crystal	symmetry	case	functional	average nearest-neighbor outward relaxation at the defect site [angstrom]	largest host-atom relaxation distance [angstrom]
Ti$_{2}$SiMoC$_{4}$	No. 156	V$_\text{Mo}^{×}$ defect (site 1 of 2), 48-atom simulation cell	r²SCAN	0.231	0.298